Compound; Symmetry; Functional; Density [g/cm³]; Formation energy with respect to competing phases [meV per atom]; Cohesive energy [eV atom⁻¹]; Electronic DOS g(EF) [per eV per atom]
EuGa; Pm-3m, cubic; GGA-PBE; 7.01; 11; 2.76; 1.30
Cr3RhN; Pm-3m, cubic; r²SCAN; 7.48; 69; 4.47; 0.74